Al substituting for Si at the Σ9 (221)[1-10] symmetric tilt grain boundary in fluorite CoSi2, one solute atom per 1.27 nm²
functional: r2SCAN
remark: not checked against measurements
segregation energy from a substitutional site in bulk CoSi2 (negative if bound) (most stable site): -0.39 eV